Simulation summary

| Crystal | Case | Theory | Remark | Result |
|---|---|---|---|---|
| elementary step ScI₃* + AlI₂* → AlI₃* + ScI₂* on Al/Sc-terminated Al₃Sc(111) | - | harmonic transition-state theory on r²SCAN+rVV10//rev-vdW-DF2 | the same calculation in rev-vdW-DF2 missed its lab check on barriers; the barrier may be too low, as DFT didn't follow the whole path; a lower minimum lies just before the saddle | log10 of the forward rate constant in s⁻¹ at 200 °C, per site at unit coverages 5.3; log10 of the forward rate constant in s⁻¹ at 300 °C, per site at unit coverages 6.8; log10 of the forward rate constant in s⁻¹ at 400 °C, per site at unit coverages 7.8 |
| amorphous InGaZnO4 of low density (5.24 g/cm³) | O atom (bonded to 3 Ga and 1 Zn at 1.84 to 2.27 Å), defect-free, quenched sample 6 | HSE06 on r²SCAN geometries | such values missed their lab check; a learned potential made the glass | electric quadrupole coupling constant C_Q of the O-17 nucleus -2.60 MHz |